First-principles data

PET-OMat-S (machine-learned potential) predicts that TiBiRu2O6 in R3 has an elastic tensor component C11 of 211.8 GPa, an elastic tensor component C12 of 173.5 GPa, an elastic tensor component C13 of 172.7 GPa, an elastic tensor component C33 of 227.3 GPa and an elastic tensor component C44 of 49.32 GPa.
r²SCAN predicts that NiBe intermetallic in Pm-3m, cubic (remark: doubtful) has an elastic tensor component C11 of 275.8 GPa, an elastic tensor component C12 of 157.3 GPa, a Hill-averaged Poisson ratio of 0.274 and a polycrystalline longitudinal sound velocity of 7.208 km/s.
GFN1-xTB (tight binding) gives face-centered cubic Pt an elastic tensor component C11 of 198.5 GPa, an elastic tensor component C12 of 189.8 GPa and an elastic tensor component C44 of -20.72 GPa. Experimentally, Pt (Fm-3m) has a C11 of 347 GPa (fcc), a C12 of 250.7 GPa (cubic, single crystal) and a C44 of 77 GPa (fcc).
PBE predicts that the titanium platinum silicide TiPtSi2 in P4/mmm, tetragonal (remark: doubtful: the cell is unstable against strain in DFT) has an elastic tensor component C11 of 172.2 GPa, an elastic tensor component C12 of 195.2 GPa, an elastic tensor component C13 of 132.0 GPa, an elastic tensor component C33 of 233.6 GPa and an elastic tensor component C44 of 23.35 GPa.
PBE predicts that B2 RuTa in Pm-3m, cubic (remark: doubtful: the cell is unstable against strain in DFT) has an elastic tensor component C11 of 122.1 GPa, an elastic tensor component C12 of 317.9 GPa and an elastic tensor component C44 of 81.83 GPa.
PET-MAD-S 1.6 (machine-learned potential) predicts that the cadmium platinum arsenide CdPtAs2 in R3m, rhombohedral has an elastic tensor component C11 of 83.80 GPa, an elastic tensor component C12 of 99.22 GPa, an elastic tensor component C13 of 60.95 GPa, an elastic tensor component C33 of 80.26 GPa and an elastic tensor component C44 of -35.86 GPa.
rev-vdW-DF2 predicts that Mo in Fm-3m, cubic (remark: doubtful: the cell is unstable against strain in DFT) has an elastic tensor component C11 of 122.6 GPa, an elastic tensor component C12 of 315.8 GPa and an elastic tensor component C44 of 2.82 GPa.
PET-OMat-S (machine-learned potential) gives PtCuAl in F-43m an elastic tensor component C11 of 128.1 GPa, an elastic tensor component C12 of 138.2 GPa and an elastic tensor component C44 of -17.03 GPa.